formula & space group & case & method & γ$_{surf}$ [J m⁻²] \\
\hline
RhSnS & P21/c & (010) surface, ending in SnS over Rh & r2SCAN & 1.11 \\
Sr$_3$V$_2$H$_2$O$_5$(101) & Immm & terminated by a half-occupied layer of Sr over H, Sr and O & r2SCAN & 1.18 \\